1. Y2Ir4SnGe3 (P-4m2, no. 115): DFT-r2SCAN mean atoms-in-molecules (AIM) charge on Y 1.84 e, mean atoms-in-molecules (AIM) charge on Ir -1.27 e, mean atoms-in-molecules (AIM) charge on Sn 0.66 e, mean atoms-in-molecules (AIM) charge on Ge 0.24 e
2. C8H10Br2N6Zn (P-1): r²SCAN+rVV10 main component V_zz of the EFG tensor at Zn -1.53 ×10²¹ V/m², EFG asymmetry parameter η at the Zn site 0.76, Zn quadrupolar coupling magnitude 4.51 MHz, highest ν_NQR(Zn) 1.24 MHz
3. Hf4MoS (C2/m): DFT-r2SCAN ΔH_f -0.57 eV/atom
4. LaIrGa (P-62m, no. 189): DFT-r2SCAN density of states at the Fermi level with spin-orbit coupling 0.84 per eV per atom